Calculated properties

Within HSE06, a neutral missing Au atom (13-fold site) in Al2Au8Mg in P-1, No. 2 (33-atom cell, chemical potentials of the pure elements) (remark: doubtful: it includes the strain energy of another functional's geometry) is found to have a ΔE_f of 0.70 eV. Y substituting for Nb (site 3 of 3) in Nb5Si3 in Fmmm, No. 69 (substitution level 1/20) was studied in r²SCAN, where its a-axis lattice constant equals 9.366 Å, its unit-cell parameter b equals 9.355 Å, its unit-cell parameter c equals 11.98 Å, its avg. dopant–NN distance (11 neighbors) equals 2.967 Å and its relative change in volume per atom equals 1.909 %. Within mBEEF, Rh substituting for Zn (site 2 of 2) in 4H-ZnS in P6_3mc, No. 186 (substitution level 1/16) is found to have a total magnetization of the cell of 3 Bohr magnetons and a highest spin magnetic moment among all atomic sites of 1.861 Bohr magnetons. Within OFR2, neutral antisite N on the P sublattice in In4N2PAs in P3m1, No. 156 (supercell of 32 atoms) is found to have an electronic density of states near the Fermi level (within about 0.4 eV) of 0.107 states/eV per atom. Within HSE06, a (101) film of CaY4Pt5 (about 10 Å thick ({510} on the underlying cubic axes)) is found to have an electron work function of 3.60 eV. A neutral Ni-on-Cu antisite in Rh3Ni3Cu2Al8 in P4/mmm (32-atom cell) was studied in HSE06, where its electronic density of states near the Fermi level (within about 0.4 eV) equals 0.288 states/eV per atom. Within r2SCAN+rVV10, Sn3GeSe4 in Cmc21 is found to have a formation energy of -0.40 eV/atom. The (100) surface of BaZnO2 in Pnma (6.0 Å film) was studied in HSE06, where its mean nearest-neighbour distance equals 2.039 Å, its separation of the film's two opposite outermost atomic planes equals 4.050 Å and its minimum nearest-neighbour distance equals 1.832 Å. a VNbO5(010) slab in P2_1/m, No. 11 (3.7-Å-thick slab) was studied in HSE06, where its calculated band gap E_g equals 3.90 eV. Within PBEsol+D3(BJ), Bi substituting for Ge in Mg6SrGe2 in P4/mmm, No. 123 (substitution level 1/8) is found to have an electronic density of states near the Fermi level (within about 0.4 eV) of 0.356 states/eV per atom. Sn substituting for In (site 3 of 5) in Ga2In5P7 in P1, No. 1 (substitution level 1/10) was studied in r²SCAN (remark: doubtful), where its energy of substitution equals 1.53 eV. Neutral antisite In on the Ni sublattice (site 2 of 2) in InNi6Sb in P-6m2, No. 187 (24-atom cell, chemical potentials of the pure elements) was studied in PET-OMat-S (machine-learned potential), where its ΔE_f equals 1.13 eV. Within HSE06, a Sn5In4(010) slab in C2/m, No. 12 (4.8-Å-thick slab) is found to have an electron work function of 4.40 eV. an InPtRh2(100) slab in I4/mmm, No. 139 (8.0-Å-thick slab) was studied in MS-B86bl, where its calculated band gap E_g equals 0.00 eV. Within MS2, Si2GeC2 in Cm is found to have an electronic density of states near the Fermi level (within about 0.4 eV) of 0.083 states/eV per atom. a CuRh3(11-20) slab in R-3m, No. 166 (6.7-Å-thick slab) was studied in HSE06 (remark: doubtful: it includes the strain energy of another functional's geometry), where its surface energy per unit area equals 2.34 J/m^2.